DFT results

The N_i–P_Mo defect pair in Mo (space group Im-3m, no. 229) (108-atom host supercell) was studied in RPBE on rescaled r2SCAN geometries (remark: not checked against measurements; the interaction reaches far, so further shells and periodic images may matter; only an order of magnitude, with no vibrational entropy), where its common logarithm of the equilibrium pair formation constant at 100 °C (pairs over the product of unbound solutes, each normalised per host atom, at infinite dilution) equals 8.5 and its common logarithm of the equilibrium pair formation constant at 400 °C (pairs over the product of unbound solutes, each normalised per host atom, at infinite dilution) equals 4.9.